DFT results

With r2SCAN+rVV10, we obtain for one NO molecule in P2O5-SiO2 glass with an atomic ratio Si:P of 8:1 (model composition Si32P4O74) (at one cell's bottleneck, in a ring of 6 Si, 2 P and 8 O atoms, centred 1.5 Å from the nearest atom of the undisturbed glass, closest contact N to O 2.16 Å) (remark: the glass is a bond-switching model; the search can miss sites where the gas takes an electron or reacts) a hop length of 1.6 angstrom, a net displacement of the most displaced host atom in the barrier-crossing event of 1.1 angstrom, a hopping barrier for that one jump from its shallower minimum, using coarser settings of 0.08 eV and a single-hop migration barrier from the deeper site (coarser settings) of 0.16 eV.